an isolated Ni adatom on the clean (001) surface of tetragonal β-Mo₂N-type W₂N was studied in rev-vdW-DF2 (remark: the surface is metastable, as it has a lower form), where its nearest-neighbor N distance at the saddle point of the minimum-barrier hop equals 1.83 Å, its elevation above the unadsorbed surface's outermost atom at the activated state of the easiest hop equals 1.49 Å, its q_Bader(TS), lowest-barrier hop equals -0.08 e and its magnitude of the adatom's Hirshfeld spin moment at the transition state of the lowest-barrier hop equals 0.00 Bohr magnetons.